Simulation summary

HSE06 gives FeSe2 [No. 205] a computed band gap of 1.58 eV. In experiments on FeSe2 (Pnnm), the band gap is 0.9 eV.

r2SCAN+rVV10 predicts that ordered SrMgSb0.5As1.5 [No. 44] has a computed band gap of 0.00 eV.

HSE06 predicts that LiSCN [No. 160] has a computed band gap of 4.73 eV.

r2SCAN+rVV10 predicts that Ra3Ga2Se6 [C2/c] has a computed band gap of 2.34 eV.

r2SCAN predicts that Li2UO4 [No. 55] has a computed band gap of 2.31 eV.

HSE06 predicts that LiTlMoO4 [No. 146] has a computed band gap of 4.96 eV.

r2SCAN+rVV10 gives Th2VN3 [No. 71] a computed band gap of 0.00 eV.

r2SCAN+rVV10 predicts that CrSCl [No. 59] has a computed band gap of 1.00 eV.

HSE06 predicts that Na4CdO3 [No. 44] has a computed band gap of 2.62 eV.

DD-r2SCANH with spin-orbit coupling gives AgP2 [No. 14] a computed band gap of 1.20 eV.

GW (G0W0 from HSE06) gives RbCdAs3O6 [P3] (start: HSE06) a computed band gap of 4.46 eV.

vdW-DF3-opt2 gives GaTeCl [No. 58] a computed band gap of 1.97 eV.

HSE06 gives LiGeSbTe [No. 31] a computed band gap of 0.75 eV.

HSE06 gives KPt7(CN)15 [No. 5] a computed band gap of 4.19 eV.

HSE06 gives Na4HgP2 [No. 166] a computed band gap of 1.60 eV.

r2SCAN+rVV10 predicts that CaSiHF7 [No. 8] has a computed band gap of 8.14 eV.

r2SCAN gives ThCu2 [No. 191] a computed band gap of 0.00 eV.

HSE06 gives ZrIrBi [F-43m] a computed band gap of 0.91 eV.

r2SCAN+rVV10 gives TlCuZnS2 [No. 119] a computed band gap of 1.18 eV.

r2SCAN predicts that Mg2Hg [No. 51] has a computed band gap of 0.00 eV. In experiments on Mg2Hg (phase not stated), the band gap is 0 eV (a metal, no gap).

HSE06 gives CuSi2P3 [No. 44] a computed band gap of 0.27 eV.

HSE06 predicts that LiAlTe2 [No. 156] has a computed band gap of 1.05 eV.

HSE06 predicts that PtGeS [No. 31] has a computed band gap of 0.53 eV.

HSE06 predicts that SiICl [P21/m] has a computed band gap of 2.02 eV.